Simulation summary

Formula, Symmetry, Case, Theory, Remark, net magnetic moment of the simulation cell (spin only) [μB], Largest atomic spin magnetic moment [μB]
InLa3NiS7, #173, -, DFT-r2SCAN, -, 4, 1.425
In8SSe7, #156, "neutral F interstitial, supercell of 48 atoms", rVV10, "doubtful: the moment doesn't fit the electron count, so bands are partly filled on this k-mesh", 0.555, 0.043